PBE0-D3(BJ)/SMD//B3LYP-D4 run on the aqueous cleavage of the In-As bond of In(OH)2(H2O)-AsH2 (a cluster model of InAs) by water, 3 further explicit waters, in pure water, hydrolysis (remark: this method missed its lab check; the metal has fewer neighbors than in many solids, so may react far more easily than its film; the metal may hold too few waters; ωB97M-V's barriers on metals are below measured ones) finished: common logarithm of the transition-state theory (TST) rate per bond per second in pure water at 25 °C = -2.9
LC-ωPBE-D3(BJ)/SMD//B3LYP-D4 run on H2SO5 oxidation of the Ge–Ge linkage of GeH(GeH3)(OH)-GeH3 (a molecular model of germanium) in water, stepwise oxidation mechanism, with 3 additional explicit waters, etchant as a preformed complex at 1 M (remark: this method missed its lab check; the change with temperature is unreliable; B3LYP-D4 and ωB97M-V disagree, so the saddle may be misplaced; ωB97M-V's barriers for Ge and SiGe are far above those from measured etch rates) finished: decadic logarithm of the Eyring–Polanyi rate per bond in s⁻¹ at 80 °C with the pre-formed etchant complex at 1 mol dm⁻³ = -7.0, decadic logarithm of the Eyring–Polanyi rate per bond in s⁻¹ at 130 °C with the pre-formed etchant complex at 1 mol dm⁻³ = -5.6
ωB97M-V/C-PCM//B3LYP-D4 run on the aqueous cleavage of the Si-O bond of Si(OH)3-OB(OH)2 (a cluster model of borosilicate glass) by F⁻ with NH4⁺, 3 further explicit waters, etchant at 1 mol/L, its parts already together, associative path (remark: this method missed its lab check; the change with temperature is unreliable) finished: decadic logarithm of the Eyring–Polanyi rate per bond in s⁻¹ at 80 °C with the pre-formed etchant complex at 1 mol dm⁻³ = 4.0
LC-ωPBE-D3(BJ)/SMD//B3LYP-D4 run on aqueous Ge–O bond hydrolysis in the SiGe oxide cluster model Ge(OH)3-OSiH3, 1 extra explicit H2O, pure water, associative mechanism (remark: this method missed its lab check; the change with temperature is unreliable) finished: common logarithm of the transition-state theory (TST) rate per bond per second in pure water at 80 °C = -0.8, common logarithm of the transition-state theory (TST) rate per bond per second in pure water at 160 °C = 0.1
PBE0-D3(BJ)/SMD//B3LYP-D4 run on the aqueous oxidation of the Si-Si bond of Si(SiH3)(OH)2-SiH3 (a cluster model of silicon) by HO2⁻, no further explicit waters, etchant at 1 mol/L, multistep oxidation (remark: this method missed its lab check; the change with temperature is unreliable; with so few waters the barrier may be far off) finished: log10 of the Eyring rate constant per bond (s⁻¹) at 80 °C and 1 M etchant = 7.7
LC-ωPBE-D3(BJ)/SMD//B3LYP-D4 run on rupture of the Si–N linkage of Si(NH2)3–NH2 (a molecular model of silicon nitride) by H3PO4 and H3O⁺ acting together in water, 3 extra explicit H2O, [preassociated etchant] = 1 M, associative mechanism (remark: this method missed its lab check; the change with temperature is unreliable; ωB97M-V's Si-N barriers are far below those from measured etch rates) finished: decadic logarithm of the Eyring–Polanyi rate per bond in s⁻¹ at 80 °C with the pre-formed etchant complex at 1 mol dm⁻³ = 3.7, decadic logarithm of the Eyring–Polanyi rate per bond in s⁻¹ at 160 °C with the pre-formed etchant complex at 1 mol dm⁻³ = 5.5
LC-ωPBE-D3(BJ)/SMD//B3LYP-D4 run on H2O2 oxidation of the Ge–Ge linkage of Ge(GeH3)3-GeH3 (a molecular model of germanium) in water, concerted oxidation with 3 additional explicit waters, etchant concentration 1 mol L⁻¹ (remark: this method missed its lab check; the change with temperature is unreliable; ωB97M-V's barriers for Ge and SiGe are far above those from measured etch rates) finished: log10 of the Eyring rate constant per bond (s⁻¹) at 80 °C and 1 M etchant = -17.8
ωB97M-V/C-PCM//B3LYP-D4 run on the aqueous oxidation of the Si-Si bond of Si(OH)3-SiH2PH2 (a cluster model of phosphorus-doped silicon) by H2O2, 3 further explicit waters, etchant at 1 mol/L, multistep oxidation (remark: this method missed its lab check; the change with temperature is unreliable) finished: log10 of the Eyring rate constant per bond (s⁻¹) at 80 °C and 1 M etchant = -3.4
ωB97M-V/C-PCM//B3LYP-D4 run on Si-H bond cleavage of cluster SiH2(GeH3)-H (SiGe model) by HF2⁻(aq) with NH4⁺(aq), 3 extra explicit H2O, [preassociated etchant] = 1 M, associative mechanism (remark: this method missed its lab check; the change with temperature is unreliable) finished: decadic logarithm of the Eyring–Polanyi rate per bond in s⁻¹ at 80 °C with the pre-formed etchant complex at 1 mol dm⁻³ = -0.3
PBE0-D3(BJ)/SMD//B3LYP-D4 run on cleavage of the Ge–Ge bond in GeH2(GeH3)-GeH3 (Ge cluster model) by HF in aqueous solution, direct reaction in 1 M etchant without forming an adduct, 4 extra explicit solvent waters (remark: this method missed its lab check; the change with temperature is unreliable; a structure keeps a stray imaginary mode; ωB97M-V's barriers for Ge and SiGe are far above those from measured etch rates) finished: log10 of the Eyring rate constant per bond (s⁻¹) at 80 °C and 1 M etchant = -11.9
PBE0-D3(BJ)/SMD//B3LYP-D4 run on reaction of HF2⁻(aq) with the low-k SiOCH model cluster Si(CH3)(OH)2-OSiH3 that cleaves the Si–O bond, etchant at 1 mol/L, no additional explicit waters, associative path (remark: this method missed its lab check; the change with temperature is unreliable; with so few waters the barrier may be far off) finished: log10 of the Eyring rate constant per bond (s⁻¹) at 80 °C and 1 M etchant = 5.0
DLPNO-CCSD(T)/CBS//B3LYP-D4 plus ωB97M-V/SMD solvation run on the aqueous cleavage of the Si-N bond of Si(OH)3-NHSiH3 (a cluster model of silicon nitride) by water, 2 further explicit waters, in pure water, associative path (remark: this method missed its lab check; the change with temperature is unreliable; ωB97M-V's Si-N barriers are far below those from measured etch rates) finished: common logarithm of the transition-state theory (TST) rate per bond per second in pure water at 80 °C = -4.1, common logarithm of the transition-state theory (TST) rate per bond per second in pure water at 160 °C = -2.8
LC-ωPBE-D3(BJ)/SMD//B3LYP-D4 run on aqueous-phase rupture of the Si–O linkage by H3PO4 in gallium silicate modeled as the cluster SiF3-OGa(OH)2(H2O), plus 3 explicit H2O, etchant conc. 1 M, proceeding associatively (remark: this method missed its lab check; the change with temperature is unreliable; the metal has fewer neighbors than in many solids, so may react far more easily than its film; the metal may hold too few waters; forms with a further bridge, which can be much lower, were left out) finished: log10 of the Eyring rate constant per bond (s⁻¹) at 80 °C and 1 M etchant = 7.7, log10 of the Eyring rate constant per bond (s⁻¹) at 160 °C and 1 M etchant = 7.1
ωB97M-V/C-PCM//B3LYP-D4 run on the aqueous cleavage of the Ge-O bond of Ge(OH)3-OGe(OH)3 (a cluster model of GeO2) by H3PO4, 2 further explicit waters, etchant at 1 mol/L, associative path (remark: this method missed its lab check; the change with temperature is unreliable) finished: log10 of the Eyring rate constant per bond (s⁻¹) at 80 °C and 1 M etchant = 6.1, log10 of the Eyring rate constant per bond (s⁻¹) at 160 °C and 1 M etchant = 5.1